First-principles data

Formula; Case; Theory; Remark; Result
subsurface interstitial F under the Si/Ti-terminated C54-TiSi2(131) surface; axes a < b < c, the most weakly bound atom of an adsorbed layer of 9.5 F atoms/nm² (7 per cell), with the others left on the surface, most stable site up to 2.15 Å deep; rev-vdW-DF2; metastable, as a structure with a displaced host atom lies over 1 eV lower; "max. host atom displacement (combined effect of all F in the cell) 0.62 Å; host deformation energy E_def (per cell, all F atoms combined) 2.42 eV"
atomic H on the Ni-terminated δ-Ni2Si(100) surface; axes b < a < c, the most weakly bound atom of an adsorbed layer of 9.6 H atoms/nm² (5 per cell), with the others left on the surface, most stable site; rev-vdW-DF2; metastable, as a structure with two adatoms bonded lies lower; "max. host atom displacement (combined effect of all H in the cell) 0.30 Å; host deformation energy E_def (per cell, all H atoms combined) 0.38 eV"
the transition state for diffusion of O into the Si-terminated NbSi2(10-12) surface; 1.0 O atoms/nm², between its most stable site up to 2.15 Å deep and that 2.15 to 4.3 Å deep; rev-vdW-DF2; -; "maximum host-atom displacement 1.33 Å; elastic energy of the host crystal 2.04 eV"
transition state for F penetration into the Al-terminated NiAl(100) surface; the most weakly bound atom of an adsorbed layer of 10.6 F atoms/nm² (7 per cell), with the others left on the surface, between its most stable site up to 2.15 Å deep and that 2.15 to 4.3 Å deep; rev-vdW-DF2; run without spin, though it may be magnetic; "max. host atom displacement (combined effect of all F in the cell) 1.14 Å; host deformation energy E_def (per cell, all F atoms combined) 2.78 eV"
atomic N adsorbate on the Cu(111) slab; the most weakly bound atom of an adsorbed layer of 9.9 N atoms/nm² (5 per cell), with the others left on the surface, most stable site; rev-vdW-DF2; "the layer reconstructs the surface, and other reconstructions may be lower; metastable, as a structure with two adatoms bonded lies lower"; "max. host atom displacement (combined effect of all N in the cell) 1.43 Å; host deformation energy E_def (per cell, all N atoms combined) 2.71 eV"
transition state for O penetration into the Si-terminated IrSi(011) surface; axes b < a < c, the most weakly bound atom of an adsorbed layer of 5.1 O atoms/nm² (4 per cell), with the others left on the surface, between its most stable site on the surface and that up to 2.15 Å deep; rev-vdW-DF2; "the layer reconstructs the surface, and other reconstructions may be lower; a whole plane shifted sideways, so it may depend on the slab's size; the saddle leads to a state with another adatom moved"; "max. host atom displacement (combined effect of all O in the cell) 1.66 Å; host deformation energy E_def (per cell, all O atoms combined) 3.41 eV"
subsurface H_i in Mo(100); the most weakly bound atom of an adsorbed layer of 10.1 H atoms/nm² (8 per cell), with the others left on the surface, most stable site 2.15 to 4.3 Å deep; rev-vdW-DF2; -; "max. host atom displacement (combined effect of all H in the cell) 0.38 Å; host deformation energy E_def (per cell, all H atoms combined) 0.70 eV"
subsurface interstitial O under the Si/Ti-terminated Ti5Si3(0001) surface; 2.1 O atoms/nm², most stable site 2.15 to 4.3 Å deep; rev-vdW-DF2; -; "maximum host-atom displacement 0.07 Å; elastic energy of the host crystal 0.14 eV"
transition state for F penetration into the Si-terminated PtSi(011) surface; axes b < a < c, the most weakly bound atom of an adsorbed layer of 10.1 F atoms/nm² (8 per cell), with the others left on the surface, between its most stable site on the surface and that up to 2.37 Å deep; rev-vdW-DF2; "the layer reconstructs the surface, and other reconstructions may be lower; the saddle leads to a state with a displaced host atom; the saddle leads to a state with another adatom moved"; "max. host atom displacement (combined effect of all F in the cell) 2.08 Å; host deformation energy E_def (per cell, all F atoms combined) 5.29 eV"
transition state for diffusion of N into the Si-terminated MnP-type RhSi(011) surface; axes b < a < c, the most weakly bound atom of an adsorbed layer of 5.1 N atoms/nm² (4 per cell), with the others left on the surface, between its most stable site on the surface and that up to 2.15 Å deep; rev-vdW-DF2; the saddle leads to a state with another adatom moved; "max. host atom displacement (combined effect of all N in the cell) 2.14 Å; host deformation energy E_def (per cell, all N atoms combined) 5.31 eV"
transition state for diffusion of O into the N-terminated ε-TaN(10-11) surface; the most weakly bound atom of an adsorbed layer of 4.8 O atoms/nm² (4 per cell), with the others left on the surface, between its most stable site on the surface and that up to 2.15 Å deep; rev-vdW-DF2; "the saddle leads to a state with a displaced host atom; the saddle leads to a state with another adatom moved"; "max. host atom displacement (combined effect of all O in the cell) 1.96 Å; host deformation energy E_def (per cell, all O atoms combined) 3.59 eV"